DFT results

crystal, system, functional, remark, result
AlN, "(Ge_Al–S_N) defect complex, charge state -2", r2SCAN meta-GGA, such values missed their lab check, "N 1s initial-state CLS (binding-energy scale, perfect-crystal reference) of one atom at a distance of 2.5 Å from the defect centre -1.65 eV; N 1s initial-state CLS (binding-energy scale, perfect-crystal reference) of one atom at a distance of 2.8 Å from the defect centre -2.72 eV; N 1s initial-state CLS (binding-energy scale, perfect-crystal reference) of one atom at a distance of 2.9 Å from the defect centre -1.99 eV; N 1s initial-state CLS (binding-energy scale, perfect-crystal reference) of one atom at a distance of 3.2 Å from the defect centre -0.73 eV; N 1s initial-state CLS (binding-energy scale, perfect-crystal reference) of one atom at a distance of 3.7 Å from the defect centre -0.57 eV; N 1s initial-state CLS (binding-energy scale, perfect-crystal reference) of one atom at a distance of 4.0 Å from the defect centre -0.67 eV"
GaN, "(Zn_Ga–Fᵢ) defect complex, charge state 0", r2SCAN meta-GGA, such values missed their lab check, "N 1s initial-state CLS (binding-energy scale, perfect-crystal reference) of one atom at a distance of 3.6 Å from the defect centre 0.16 eV"
hexagonal BN, "(Be_B–V_N) defect complex, at the experimental lattice parameters, charge state -2", r2SCAN meta-GGA, such values missed their lab check, "N 1s binding-energy shift from the defect-free crystal in the initial-state approximation (average of 2 atoms 2.0 Å from the defect center) -3.14 eV; N 1s binding-energy shift from the defect-free crystal in the initial-state approximation (average of 2 atoms 2.5 Å from the defect center) -1.80 eV; N 1s binding-energy shift from the defect-free crystal in the initial-state approximation (average of 2 atoms 3.0 Å from the defect center) -1.93 eV; N 1s initial-state CLS (binding-energy scale, perfect-crystal reference) of one atom at a distance of 3.7 Å from the defect centre -1.73 eV"
beta-Si₃N₄, "(Ti_Si–V_N) defect complex, charge state +3, at the N site with 3 Si neighbors at 1.73 Å", r2SCAN meta-GGA, such values missed their lab check, "N 1s binding-energy shift from the defect-free crystal in the initial-state approximation (average of 3 atoms 1.9 Å from the defect center) 1.49 eV; N 1s initial-state CLS (binding-energy scale, perfect-crystal reference) of one atom at a distance of 3.1 Å from the defect centre 2.20 eV; N 1s binding-energy shift from the defect-free crystal in the initial-state approximation (average of 2 atoms 3.2 Å from the defect center) 1.56 eV; N 1s initial-state CLS (binding-energy scale, perfect-crystal reference) of one atom at a distance of 3.3 Å from the defect centre 2.28 eV; N 1s initial-state CLS (binding-energy scale, perfect-crystal reference) of one atom at a distance of 3.6 Å from the defect centre 1.95 eV; N 1s binding-energy shift from the defect-free crystal in the initial-state approximation (average of 2 atoms 4.1 Å from the defect center) 1.96 eV"